Calculated properties

r²SCAN run on Ta2Sn [I4/mmm] finished: mean Bader charge (Ta) = 0.25 e, mean Bader charge (Sn) = -0.50 e
r2SCAN+rVV10 run on Rb3Li2NpCl9 [P-3m1] finished: site moments (Np) = 2.85 μB